First-principles data

formula, case, method, remark, shortest bond length N-Al [Å], longest bond length N-Al [Å], bond length N-W (to the adsorbate) [Å]
bare (10-10) face of AlN, "surface N atom (bonded to 3 Al, and to W of the adsorbate; 0.1 Å above the adsorbate-free surface's top heavy atom; one of 2 alike) beside reacted W(NtBu)2(NMe2)2 (split into C10H24N3W (on Al and N) and C2H6N (on Al)), adsorption density 0.59 nm⁻²", r²SCAN+rVV10, other products may be lower, 1.89, 1.97, 2.13